Calculated properties

Q: What does r2SCAN give for Ti5Ru4Ag (P4/mmm)?
A: The imaginary dielectric function ε2 (interband only) at 0.5 eV is 55, the imaginary dielectric function ε2 (interband only) at 0.75 eV is 32, the imaginary dielectric function ε2 (interband only) at 1 eV is 25, the imaginary dielectric function ε2 (interband only) at 1.25 eV is 25, the imaginary dielectric function ε2 (interband only) at 1.5 eV is 24 and the imaginary dielectric function ε2 (interband only) at 2 eV is 30.

Task: estimate the r²SCAN+rVV10 result for trigonal La3Bi2S (P-3m1).
Answer: imaginary dielectric function ε2 (interband only) at 0.5 eV 26, imaginary dielectric function ε2 (interband only) at 0.75 eV 10, imaginary dielectric function ε2 (interband only) at 1 eV 6.5, imaginary dielectric function ε2 (interband only) at 1.25 eV 5.5, imaginary dielectric function ε2 (interband only) at 1.5 eV 6.6 and imaginary dielectric function ε2 (interband only) at 2 eV 8.6

Task: estimate the r²SCAN+rVV10 result for Sn4SbTe5 (I4/m).
Answer: imaginary dielectric function ε2 (interband only) at 3 eV 11 and imaginary dielectric function ε2 (interband only) at 5 eV 1.8

Task: estimate the r2SCAN result for Rh2CuBi (Fm-3m).
Answer: imaginary dielectric function ε2 (interband only) at 0.5 eV 20, imaginary dielectric function ε2 (interband only) at 0.75 eV 30, imaginary dielectric function ε2 (interband only) at 1 eV 29, imaginary dielectric function ε2 (interband only) at 1.25 eV 29, imaginary dielectric function ε2 (interband only) at 1.5 eV 25 and imaginary dielectric function ε2 (interband only) at 2 eV 14

Task: estimate the r2SCAN result for rhombohedral Ca3Cu8Ga (R3m).
Answer: imaginary dielectric function ε2 (interband only) at 3 eV 9.6 and imaginary dielectric function ε2 (interband only) at 5 eV 5.5

Q: What does r2SCAN give for hexagonal Ca3AuGa3Ge2 (P-62m)?
A: The imaginary dielectric function ε2 (interband only) at 0.5 eV is 6.8, the imaginary dielectric function ε2 (interband only) at 0.75 eV is 9.3, the imaginary dielectric function ε2 (interband only) at 1 eV is 18, the imaginary dielectric function ε2 (interband only) at 1.25 eV is 31, the imaginary dielectric function ε2 (interband only) at 1.5 eV is 35 and the imaginary dielectric function ε2 (interband only) at 2 eV is 32.

Q: What does r2SCAN give for ZrNbGe (I4/mmm)?
A: The imaginary dielectric function ε2 (interband only) at 3 eV is 15 and the imaginary dielectric function ε2 (interband only) at 5 eV is 10.

Q: What does r2SCAN give for trigonal ScPd2AuZn2 (P-3m1)?
A: The imaginary dielectric function ε2 (interband only) at 3 eV is 11 and the imaginary dielectric function ε2 (interband only) at 5 eV is 7.7.